Calculated properties

With first-order quasi-harmonic phonons in HSE06 (with r²SCAN's k-mesh correction), we obtain for MgSiF6 (R-3) a HSE06 a-axis CTE at 300 K of 28.9 ppm/°C, a coefficient of linear thermal expansion α_b along b at 300 K calculated with the HSE06 hybrid functional of 28.9 ppm/°C, a c-axis CTE (HSE06, 300 K) of 4.6 ppm/°C, a lowest principal CTE at 300 K (HSE06) of 4.6 ppm/°C and a maximum linear thermal expansion coefficient over all directions at 300 K (HSE06) of 28.9 ppm/°C.